| Compound | System | Theory | Remark | Transition barrier between opposite polarization states [meV per 4-atom cell] |
|---|---|---|---|---|
| SnS-type monolayer of SnGeTe2 (Ge and Te above, Sn and Te below) | whole-cell coherent switching, frozen lattice | DFT-r2SCAN | not checked against measurements | 144.19 |
| Janus monolayer of SnS-type Pb2SSe with the PbS half above and the PbSe half below | whole-cell coherent switching, frozen lattice | DFT-r2SCAN | not checked against measurements | 4.00 |